Formula, Case, Method, Remark, log10 of the relative uptake rate on Mo(110) versus SiO2 at 150 °C, log10 of the relative uptake rate on Mo(110) versus SiO2 at 250 °C
bare Mo(110) versus amorphous SiO2 with 4.1 OH per nm², "initial uptake of bis(cyclopentadienyl)dihydridomolybdenum after the inhibitor (dimethylamino)trimethylsilane (100 Pa; a layer with a one-molecule gap in each cell wherever it stays), precursor at 10 Pa", transition-state theory on rev-vdW-DF2//r2SCAN+rVV10 (no better than guessing on published processes), "this method missed its lab check on sticking probabilities; first steps on ideal surfaces, not a film's selectivity; one patch of a glass that a learned potential made; the slab has a lower form; this approach missed its lab check on selectivity; uptake on Mo(110) may be too high; uptake on SiO2 is rough", 26.5, 22.3